compound; system; method; remark; result
Mo(110) without adsorbates; one impact of a neutral 50 eV Ar atom, incidence angle 75° from the surface normal, impact parameters 1.83 and 1.43 Å to two top-layer Mo atoms, slab at 0 K, depth measured from the topmost host atom, positive inward; r2SCAN molecular dynamics; one trajectory, not a mean; "distance of the incident particle from the nearest target atom 0.8 fs into the simulation 4.27 Å; distance of the incident particle from the nearest target atom 5 fs into the simulation 4.12 Å; distance of the incident particle from the nearest target atom 9.2 fs into the simulation 4.06 Å; distance of the incident particle from the nearest target atom 13.4 fs into the simulation 3.97 Å; distance of the incident particle from the nearest target atom 17.6 fs into the simulation 3.62 Å; distance of the incident particle from the nearest target atom 21.8 fs into the simulation 3.37 Å"
Ru(0001) without adsorbates; one impact of a neutral 25 eV Cl atom, θ = 0° from the surface normal, impact parameter b = 0.77 Å (Ru, top layer) and 1.30 Å (Ru, depth 2.0 Å), T_slab = 0 K, depth = 0 at the topmost host atom, negative above; r2SCAN molecular dynamics; one trajectory, not a mean; "distance of the incident particle from the nearest target atom 32.3 fs into the simulation 1.78 Å; distance of the incident particle from the nearest target atom 40.8 fs into the simulation 2.03 Å; distance of the incident particle from the nearest target atom 48.3 fs into the simulation 2.42 Å; distance of the incident particle from the nearest target atom 55.7 fs into the simulation 2.77 Å; distance of the incident particle from the nearest target atom 63.2 fs into the simulation 2.95 Å; distance of the incident particle from the nearest target atom 70.9 fs into the simulation 3.21 Å"
clean TiN(100) surface; one impact of a neutral 25 eV Ar atom, at normal incidence, aim 0.1 Å from the highest Ti, passing 0.10 Å from Ti at depth 0.2 Å and 0.10 Å from N at depth 2.2 Å, slab at T = 0 K, depths relative to the highest host atom (positive below, negative above); r2SCAN molecular dynamics; one trajectory, not a mean; "distance of the incident particle from the nearest target atom 46.1 fs into the simulation 2.67 Å; distance of the incident particle from the nearest target atom 63.2 fs into the simulation 3.11 Å; distance of the incident particle from the nearest target atom 81.1 fs into the simulation 3.37 Å; distance of the incident particle from the nearest target atom 97.6 fs into the simulation 3.59 Å; distance of the incident particle from the nearest target atom 114.8 fs into the simulation 3.77 Å; distance of the incident particle from the nearest target atom 131.7 fs into the simulation 4.19 Å"
rearranged form of amorphous Al2O3 with F; one impact of a neutral 50 eV Ar atom, incident along the normal, aimed at a point 0.1 Å from the middle of the widest gap between the top atoms, on a line that passes 0.39 Å from Al 1.4 Å below the top and 1.55 Å from O 0.9 Å below the top, slab at 0 K, depths below the host's highest atom, negative above it; r2SCAN molecular dynamics; "one trajectory, not a mean; a learned potential made the glass"; "distance of the incident particle from the nearest target atom 0.8 fs into the simulation 3.70 Å; distance of the incident particle from the nearest target atom 5 fs into the simulation 3.13 Å; distance of the incident particle from the nearest target atom 9.2 fs into the simulation 2.57 Å; distance of the incident particle from the nearest target atom 13.4 fs into the simulation 1.94 Å; distance of the incident particle from the nearest target atom 18.6 fs into the simulation 1.37 Å; distance of the incident particle from the nearest target atom 19.6 fs into the simulation 1.35 Å"
NH2/NH-terminated amorphous Si3N4 after structural rearrangement; one impact of a neutral 25 eV Ne atom, normal impact, in-plane distance from the aim point 1.12 Å for N (depth 4.2 Å) and 0.41 Å for Si (depth 5.2 Å), sample at 0 K, depths referenced to the topmost host atom, negative outward; r2SCAN molecular dynamics; "one trajectory, not a mean; a learned potential made the glass"; distance of the incident particle from the nearest target atom 147.4 fs into the simulation 3.12 Å
free monolayer of h-BN; one impact of a neutral 5 eV F atom, incident along the normal, on a line that passes 0.71 Å from B at the top and 0.73 Å from N at the top, slab at 0 K, depths below the host's highest atom, negative above it; r2SCAN molecular dynamics; one trajectory, not a mean; "distance of the incident particle from the nearest target atom 1.2 fs into the simulation 3.04 Å; distance of the incident particle from the nearest target atom 9.6 fs into the simulation 2.42 Å; distance of the incident particle from the nearest target atom 17.8 fs into the simulation 1.80 Å; distance of the incident particle from the nearest target atom 27.7 fs into the simulation 1.23 Å; distance of the incident particle from the nearest target atom 33.8 fs into the simulation 1.36 Å; distance of the incident particle from the nearest target atom 74.4 fs into the simulation 1.50 Å"
Si(100)-(2×1) with H-saturated dimers (1 H on each dimer Si); one impact of a neutral 5 eV H atom, normal incidence at 0 K, aimed 0.1 Å off the highest Si, the path missing an H 1.4 Å above the top by 0.58 Å and a top-level Si by 0.10 Å, z measured downward from the host's highest atom, negative above it; r2SCAN molecular dynamics; one trajectory, not a mean; "distance of the incident particle from the nearest target atom 0.3 fs into the simulation 2.83 Å; distance of the incident particle from the nearest target atom 2.3 fs into the simulation 2.21 Å; distance of the incident particle from the nearest target atom 4.4 fs into the simulation 1.61 Å; distance of the incident particle from the nearest target atom 6.4 fs into the simulation 1.03 Å; distance of the incident particle from the nearest target atom 8.7 fs into the simulation 0.65 Å; distance of the incident particle from the nearest target atom 11.5 fs into the simulation 1.14 Å"
low-quartz SiO2(0001) with 9.7 geminal silanol groups per square nanometre; one impact of a neutral 50 eV Ar atom, incident along the normal, aimed at a point 0.1 Å from the highest Si atom, on a line that passes 1.36 Å from O at the top and 1.42 Å from O 0.2 Å below the top, slab at 0 K, depths below the host's highest atom, negative above it; r2SCAN molecular dynamics; one trajectory, not a mean; "distance of the incident particle from the nearest target atom 0.8 fs into the simulation 3.31 Å; distance of the incident particle from the nearest target atom 5 fs into the simulation 2.73 Å; distance of the incident particle from the nearest target atom 9.2 fs into the simulation 2.21 Å; distance of the incident particle from the nearest target atom 13.5 fs into the simulation 1.82 Å; distance of the incident particle from the nearest target atom 19 fs into the simulation 1.48 Å; distance of the incident particle from the nearest target atom 21.1 fs into the simulation 1.41 Å"
clean monoclinic HfO2(-111) surface; one impact of a neutral 25 eV Xe atom, normal impact, in-plane distance from the aim point 0.80 Å for O (depth 1.2 Å) and 1.59 Å for Hf (depth 1.2 Å), sample at 0 K, depths referenced to the topmost host atom, negative outward; r2SCAN molecular dynamics; one trajectory, not a mean; "distance of the incident particle from the nearest target atom 60.2 fs into the simulation 2.10 Å; distance of the incident particle from the nearest target atom 80.1 fs into the simulation 2.47 Å; distance of the incident particle from the nearest target atom 163.8 fs into the simulation 2.66 Å; distance of the incident particle from the nearest target atom 220.8 fs into the simulation 2.88 Å; distance of the incident particle from the nearest target atom 247.8 fs into the simulation 3.34 Å; distance of the incident particle from the nearest target atom 301.6 fs into the simulation 3.87 Å"
Si0.5Ge0.5(100)-(2×1), with one Cl on each dimer atom; one impact of a neutral 25 eV Xe atom, incident along the normal, aimed at a point 0.1 Å from the highest Si atom, on a line that passes 0.64 Å from Cl 1.9 Å above the top and 0.10 Å from Si at the top, slab at 0 K, depths below the host's highest atom, negative above it; r2SCAN molecular dynamics; one trajectory, not a mean; "distance of the incident particle from the nearest target atom 63.2 fs into the simulation 2.87 Å; distance of the incident particle from the nearest target atom 82.7 fs into the simulation 3.01 Å; distance of the incident particle from the nearest target atom 210.9 fs into the simulation 3.09 Å; distance of the incident particle from the nearest target atom 336.9 fs into the simulation 3.57 Å; distance of the incident particle from the nearest target atom 456.9 fs into the simulation 3.33 Å; distance of the incident particle from the nearest target atom 612.9 fs into the simulation 4.25 Å"